Calculated properties

When Sr3Hf2ZrO9 (P4/mmm) (-3% biaxial strain in the (001) plane) is calculated with DFT-r2SCAN, the electron effective mass m* is 0.49 m_0.
When monoclinic GeSi₅C₆ (#8) is calculated with HSE06@PBE, the computed minimum direct energy gap is 2.530 eV.
When rhombohedral AlGaNAs (#160) is calculated with PET-OMAD-S (machine-learned potential) (remark: doubtful: it includes the strain energy of another functional's geometry), the E_f is -0.1 eV per atom.
When trigonal Zn₃S₂Se (#156) is calculated with HSE06@PBE, the computed VBM–CBM gap is 2.4 eV.
When tetragonal SnGeO₄ (#113) (+2.25% shear strain between [100] and [001]) is calculated with rigid-ion Morse (force field), the strain energy per atom is 2.365 meV atom⁻¹ and the shear stress is 3.150 GPa.
We ran DFT-PBEsol on MgPb2TeO6 (Fm-3m) (-0.75% biaxial strain in the (001) plane) and found that its lowest optical phonon frequency at Γ (imaginary shown as negative) is -124.0 cm^-1.
When hexagonal NbNaS₂ (#194) (+3% biaxial strain in the (10-10) plane) is calculated with HSE06@PBE, the computed minimum direct energy gap is 1.595 eV.
When rhombohedral ZnMnO₃ (#155) (+3% biaxial strain in the (0001) plane) is calculated with DFT-PBEsol (remark: doubtful), the m_h* (harmonic average over directions) is 5.084 m_0 and the strain energy per atom is 18.11 meV atom⁻¹.
We ran MACE-MPA-0 (machine-learned potential) on orthorhombic WGeSi (#43) and found that its compression modulus is 259 GPa.
When hexagonal TaSc₂SbN₄ (#187) is calculated with DFT-PBE, the a is 3.152 Å, the lattice parameter c is 11.13 Å, the D_calc is 7.781 g/cc and the ⟨d_NN⟩ is 2.254 Å.
We ran rVV10 on SnGe7S8 (Cm) (remark: without LO-TO splitting) and found that its highest phonon wavenumber at q = 0 (without LO–TO splitting) is 305 cm^-1.
We ran rigid-ion Morse (force field) on tetragonal TiZrBa₂O₆ (#123) (+1.2% biaxial strain in the (001) plane) and found that its cell volume per atom is 14 Å³/atom.